Computed values

## rubidium vanadium selenide Rb2VSe3 [C2/m, monoclinic]
r2SCAN+rVV10 shifted to the HSE06 gap results
calculated excess of the optical onset over the energy gap: 0.16 eV
direct-transition absorption onset at α = 10 × 10⁴ cm⁻¹: 3.27 eV
linear absorption coefficient (direct transitions, 589 nm): 0.00 per μm
maximum theoretical PV efficiency for a 0.5-micrometer-thick absorber (direct absorption only): 11.1 %

## Zn2AsI [I-42d, tetragonal]
r2SCAN+rVV10 shifted to the HSE06 gap results
calculated excess of the optical onset over the energy gap: 0.05 eV
direct-transition absorption onset at α = 10 × 10⁴ cm⁻¹: 3.34 eV
linear absorption coefficient (direct transitions, 589 nm): 0.00 per μm
maximum theoretical PV efficiency for a 0.5-micrometer-thick absorber (direct absorption only): 14.7 %

## cesium plutonium chloride CsPuCl5 [C2/c, monoclinic]
r2SCAN+rVV10 shifted to the HSE06 gap results
calculated excess of the optical onset over the energy gap: 0.21 eV
direct-transition absorption onset at α = 10 × 10⁴ cm⁻¹: 4.11 eV
linear absorption coefficient (direct transitions, 589 nm): 0.00 per μm
maximum theoretical PV efficiency for a 0.5-micrometer-thick absorber (direct absorption only): 8.1 %

## lead mercury bromide PbHgBr2 [R-3m, rhombohedral]
r2SCAN+rVV10 shifted to the HSE06 gap results
calculated excess of the optical onset over the energy gap: 0.50 eV
direct-transition absorption onset at α = 10 × 10⁴ cm⁻¹: 3.35 eV
linear absorption coefficient (direct transitions, 589 nm): 0.00 per μm
maximum theoretical PV efficiency for a 0.5-micrometer-thick absorber (direct absorption only): 7.0 %

## Ba2TmAg5S6 [C2/m]
r2SCAN shifted to the HSE06 gap results
remark: 4f levels left out
calculated excess of the optical onset over the energy gap: 0.25 eV
direct-transition absorption onset at α = 10 × 10⁴ cm⁻¹: 3.24 eV
linear absorption coefficient (direct transitions, 589 nm): 0.00 per μm
maximum theoretical PV efficiency for a 0.5-micrometer-thick absorber (direct absorption only): 10.3 %

## Cs2K2ZnBi2 [R-3m]
r2SCAN shifted to the HSE06 gap+SOC results
calculated excess of the optical onset over the energy gap: 0.52 eV
direct-transition absorption onset at α = 10 × 10⁴ cm⁻¹: 1.86 eV
linear absorption coefficient (direct transitions, 589 nm): 18 per μm
maximum theoretical PV efficiency for a 0.5-micrometer-thick absorber (direct absorption only): 19.1 %

## Sr6Bi3P [P21/c]
r2SCAN shifted to the HSE06 gap+SOC results
calculated excess of the optical onset over the energy gap: 0.00 eV
direct-transition absorption onset at α = 10 × 10⁴ cm⁻¹: 1.57 eV
linear absorption coefficient (direct transitions, 589 nm): 27 per μm
maximum theoretical PV efficiency for a 0.5-micrometer-thick absorber (direct absorption only): 16.8 %

## manganese oxide Mn15O28 [P-1, triclinic]
r2SCAN+U shifted to the HSE06 gap results
calculated excess of the optical onset over the energy gap: 0.00 eV
direct-transition absorption onset at α = 10 × 10⁴ cm⁻¹: 2.05 eV
maximum theoretical PV efficiency for a 0.5-micrometer-thick absorber (direct absorption only): 22.7 %